{"compound": "amorphous SiO2 with 4.1 OH per nm²", "system": "C atom (in a molecule with no bond to the surface; bonded to O and 2 C) of intact adsorbed acetone, coverage 0.69 per nm²", "method": "PBEsol ΔSCF on r²SCAN+rVV10 geometries", "remark": "its lab check passed, but had no case like this; one small patch, and a learned potential made the glass; the surface is metastable, as it has a lower form; at best metastable, as a reacted form is lower; less sure, as electrons probably drifted into a level that the hole pulls down", "C 1s XPS binding energy referred to the vacuum level of the surface before adsorption and calibrated to a single measured peak [eV]": 294.15}
{"compound": "(2×2)-O/Ru(0001) (0.25 ML, hcp hollow)", "system": "C atom (in C14H17Ru; bonded to 3 H and C) of the adsorbed product of the step Ru(EtCp)2 → C14H17Ru* + H* (Ru(EtCp)2 dissociates at a C-H bond of an ethyl's CH3), 0.99 nm⁻² coverage", "method": "r²SCAN ΔSCF on r²SCAN+rVV10 geometries", "remark": "its lab check passed, but had no case like this; the product may have lower forms", "C 1s core-electron binding energy (CEBE) from E_F on a scale anchored to one measured line [eV]": 284.39}